Crystal & Symmetry & Functional & Mean atomic volume [Å^3/atom] \\
\hline
Al₇P₄SbAs₂ & P1 & PET-MAD-S 1.6 (machine-learned potential) & 22.3 \\
Sn2Ge2STe3 & Cm & DFT (LDA) & 26.2 \\